| formula | space group | case | theory | remark | result |
|---|---|---|---|---|---|
| rhombohedral Ta<sub>2</sub>W<sub>4</sub>Mo intermetallic | No. 166 | uniaxial strain ∥ [0001]: +1.6% | r2SCAN+SOC | - | D(E) averaged from about 0.2 eV below to about 0.2 eV above E<sub>F</sub> 0.338 states/eV per atom; E(ε) − E(0) 3.141 meV per atom; σ (uniaxial, tension positive) 3.845 GPa |
| rhombohedral SrIrGe<sub>2</sub> (strontium iridium germanide) | No. 166 | - | OFR2 | - | D(E) averaged from about 0.2 eV below to about 0.2 eV above E<sub>F</sub> 0.572 states/eV per atom; Fermi velocity averaged over the Fermi surface 4.214 10⁵ m/s |
| orthorhombic Hf<sub>4</sub>N<sub>3</sub>O | No. 65 | - | DFT-PBEsol | - | D(E) averaged from about 0.2 eV below to about 0.2 eV above E<sub>F</sub> 0.346 states/eV per atom; polycrystalline shear modulus in the Voigt-Reuss-Hill approximation 128.4 GPa; Young's modulus E in the Hill approximation 331.0 GPa; isotropic Poisson ratio (VRH) 0.288; polycrystalline longitudinal sound velocity 5.555 km/s; polycrystalline shear wave velocity 3.030 km/s |
| orthorhombic HfIrCu intermetallic | No. 63 | (010)-plane biaxial strain: -1.5% | DFT-r2SCAN | - | D(E) averaged from about 0.2 eV below to about 0.2 eV above E<sub>F</sub> 0.520 states/eV per atom; E(ε) − E(0) 6.483 meV per atom; average in-plane stress (σ<sub>xx</sub> + σ<sub>yy</sub>)/2 (tensile > 0) -4.446 GPa |
| orthorhombic NbRuMo<sub>2</sub> intermetallic | No. 44 | - | DFT-PBEsol | - | D(E) averaged from about 0.2 eV below to about 0.2 eV above E<sub>F</sub> 0.963 states/eV per atom; Fermi velocity averaged over the Fermi surface 3.900 10⁵ m/s; polycrystalline shear modulus in the Voigt-Reuss-Hill approximation 107.2 GPa; Young's modulus E in the Hill approximation 283.1 GPa; unscreened plasma energy averaged over polarisation directions 6.033 eV; product of resistivity and electron mean free path, averaged over directions 7.044 10⁻¹⁶ Ω m² |
| monoclinic Ta<sub>2</sub>MoCB<sub>2</sub> | No. 6 | - | DFT-HSE06 | - | D(E) averaged from about 0.2 eV below to about 0.2 eV above E<sub>F</sub> 0.212 states/eV per atom |
| SrCu3Ag2 | P6/mmm | - | OFR2 | doubtful | D(E) averaged from about 0.2 eV below to about 0.2 eV above E<sub>F</sub> 0.441 states/eV per atom |
| orthorhombic Sr<sub>2</sub>Al<sub>3</sub> intermetallic | No. 43 | - | r2SCAN+D3(BJ)+SOC | - | D(E) averaged from about 0.2 eV below to about 0.2 eV above E<sub>F</sub> 0.556 states/eV per atom |
| ScZrN | P-6m2 | - | LDA (VWN) | - | D(E) averaged from about 0.2 eV below to about 0.2 eV above E<sub>F</sub> 0.380 states/eV per atom |
| orthorhombic Hf<sub>3</sub>VC<sub>4</sub> (hafnium vanadium carbide) | No. 47 | keeping the Hf<sub>3</sub>TaC<sub>4</sub> lattice | DFT-r2SCAN | - | D(E) averaged from about 0.2 eV below to about 0.2 eV above E<sub>F</sub> 0.309 states/eV per atom |
| rhombohedral MgSe<sub>2</sub> (magnesium selenide) | No. 166 | (0001)-plane biaxial strain: +2.4% | AM05 | - | D(E) averaged from about 0.2 eV below to about 0.2 eV above E<sub>F</sub> 0.078 states/eV per atom; E(ε) − E(0) 7.275 meV per atom; average in-plane stress (σ<sub>xx</sub> + σ<sub>yy</sub>)/2 (tensile > 0) 1.935 GPa |
| tetragonal NiSn<sub>4</sub> intermetallic | No. 139 | (001)-plane biaxial strain: -2.4% | DFT-PBEsol | - | D(E) averaged from about 0.2 eV below to about 0.2 eV above E<sub>F</sub> 0.441 states/eV per atom; average in-plane stress (σ<sub>xx</sub> + σ<sub>yy</sub>)/2 (tensile > 0) -4.529 GPa |
| trigonal TaWS<sub>2</sub>Se<sub>2</sub> | No. 156 | (0001)-plane biaxial strain: +1% | HLE17 | - | D(E) averaged from about 0.2 eV below to about 0.2 eV above E<sub>F</sub> 0.495 states/eV per atom |
| tetragonal La<sub>3</sub>Au intermetallic | No. 123 | - | r2SCAN+D4 | - | D(E) averaged from about 0.2 eV below to about 0.2 eV above E<sub>F</sub> 1.420 states/eV per atom; Fermi velocity averaged over the Fermi surface 2.993 10⁵ m/s |
| trigonal AlVW intermetallic | No. 156 | - | DFT-HSE06 | - | D(E) averaged from about 0.2 eV below to about 0.2 eV above E<sub>F</sub> 0.193 states/eV per atom; Fermi velocity averaged over the Fermi surface 5.946 10⁵ m/s |
| cubic W<sub>3</sub>Zn intermetallic | No. 223 | keeping the Nb<sub>3</sub>Zn lattice | DFT-r2SCAN | - | D(E) averaged from about 0.2 eV below to about 0.2 eV above E<sub>F</sub> 0.387 states/eV per atom |